Calculated properties

MACE-MPA-0 (machine-learned potential) run on SiSn (P1, triclinic), Sb replacing Sn (Sb_Sn) (next to 2 Si and 2 Sn), on 1 of 16 sublattice sites finished: substitutional energy = 0.09 eV
DFT-r2SCAN run on Mo₃Mg₂O₈ (P6₃mc, hexagonal), Si replacing Mg (Si_Mg) (4-fold site), on 1 of 4 sublattice sites (remark: doubtful: this method may have relaxed the cell to another structure than the given one) finished: substitutional energy = 1.00 eV
DFT (LDA) run on TaBiBa₂O₆ (R3̄, rhombohedral), Pb replacing Bi (Pb_Bi), on 1 of 4 sublattice sites (remark: doubtful: it includes the strain energy of another functional's geometry) finished: substitutional energy = 0.83 eV
r2SCAN+rVV10 run on beta-MgMoO4 (C2/m), Ga substituting for Mg (site 1 of 2), 1 in 8 finished: substitutional energy = 4.00 eV